DFT results

Q: What does r²SCAN give for monoclinic Ca3 O5 Zn2 (P2_1/m, no. 11)?
A: The density is 4.15 g/cm³, the energy above competing phases is 85 meV/atom and the cohesive energy is 4.84 eV/atom.

Task: estimate the r²SCAN result for the (010) monoclinic Co4 Fe3 surface (C2/m, no. 12).
Answer: surface energy 2.6 J/m²